Crystal; Symmetry; Case; Method; Remark; Result
MgCaBa6 (100) surface; I4/mmm; t_film = 15.9 Å; DFT-r2SCAN; -; surface energy γ 0.33 J m⁻²
LaCa4Sr2 (11-20) surface; P3m1; t_film = 9.7 Å; DFT-r2SCAN; -; average DOS within approximately ±0.2 eV of the Fermi level 1.415 states/eV per atom
AlB2-type YB2; -; B-site Se, 1/36 substitution; DFT-r2SCAN; -; average DOS within approximately ±0.4 eV of the Fermi level 0.285 states/eV per atom
KSO4; P-1; neutral vacant O site (site 3 of 4), 24-atom supercell; LAK; -; "calculated widest DOS gap near the Fermi level EF 4.066 eV; calculated electronic gap between occupied and empty levels 4.066 eV"
CaP2N4; Cc; P-site Sb (site 2 of 2), 1/8 substitution; DFT (LDA); doubtful: it includes the strain energy of another functional's geometry; substitution energy 4.79 eV
GaY6As2; -; film with its surfaces parallel to the (10-10) planes, ~14 Å thick, indexed on the ordered crystal's axes, outermost Y replaced by La; HSE12s; -; calculated band gap Eg 0.00 eV
CaGe2O5; P-1; Ca-site Nb, with 25% niobium; DFT-r2SCAN; doubtful: the moment doesn't fit the electron count, so bands are partly filled on this k-mesh; "net spin magnetization integrated over the cell 2.088 μB; max. atomic spin moment ms 1.169 μB"
Hg2InSe; C2/m; (110) surface, 3.9 Å film; HISS; -; calculated band gap Eg 1.20 eV
Pd6Cu2Ge; P-62m; neutral Pd vacancy (12-fold site), 27-atom cell; HISS; -; average DOS within approximately ±0.4 eV of the Fermi level 0.283 states/eV per atom
GaYSr; P4/nmm; -; DFT-r2SCAN; -; "a 5.141 Å; cell length c 7.391 Å"
Al2ZnCu4Ti; P4/mmm; -; SG4; -; average DOS within approximately ±0.4 eV of the Fermi level 0.399 states/eV per atom
AlFe3Y2 (10-10) surface; P63/mmc; t_film = 13.4 Å; r²SCAN+rVV10; -; surface energy γ 1.45 J m⁻²
Ni2Cu2AuZr; Imm2; -; DFT-r2SCAN; -; formation energy referenced to the F-43m phases of ZrAuCu4 and ZrAuNi4 6.298 meV atom⁻¹
HfIn2MgO6; R3; In-site Ga (site 1 of 2), 1/8 substitution; PET-OMAD-S+D3(BJ) (machine-learned potential); -; substitution energy -0.51 eV
CaSnF6; Fm-3m; (001) surface, 12.7 Å film; HSE12s; -; calculated minimum direct band gap 7.950 eV
CrInS3; -; neutral vacant S site (next to 1 Cr and 2 In) in a sheet, 20-atom supercell; DFT-r2SCAN; -; "vertical distance between the top and bottom atoms 6.571 Å; mean outward displacement of first-shell atoms from the defect site -0.164 Å; largest atomic shift in the host crystal 0.408 Å"
Se; Pm-3m; I at a substitutional site, 1/32 substitution; DFT-HSE06; -; average DOS within approximately ±0.4 eV of the Fermi level 0.447 states/eV per atom
WCaO4 (100) surface; I41/amd; t_film = 3.7 Å; DFT-HSE06; -; IP 8.51 eV
RuLaBa2O6; P-1; neutral vacant O site (site 2 of 3), 30-atom supercell; HISS; "not the ground state; doubtful"; calculated widest DOS gap near the Fermi level EF 1.286 eV
cinnabar (HgS); P3221; W substituting for Hg, 1 in 12; r²SCAN+rVV10; -; "net spin magnetization integrated over the cell 2.074 μB; max. atomic spin moment ms 1.369 μB"
Hg5O4Cl2; Ibam; neutral vacant Hg site (site 1 of 3), 44-atom supercell; DFT-r2SCAN; -; "net spin magnetization integrated over the cell 1.998 μB; max. atomic spin moment ms 0.191 μB"
CdBeSSe; P3m1; neutral S self-interstitial, 36-atom supercell, elemental reference states; DFT-PBEsol; -; energy of formation 0.30 eV
Sn3GeSSe7; P3m1; Se-site Bi (site 6 of 7), 1/21 substitution; r²SCAN+D3(BJ); -; "a 3.751 Å; cell length c 24.92 Å; mean distance between the dopant and its 3 nearest neighbours 2.929 Å; relative change in volume per atom 1.319 %"
MoNbN2 (11-20) surface; P63/mmc; t_film = 5.8 Å; DFT-r2SCAN; -; "⟨dNN⟩ 2.058 Å; geometric slab thickness excluding atomic radii 4.271 Å; separation of the closest pair of atoms 2.041 Å"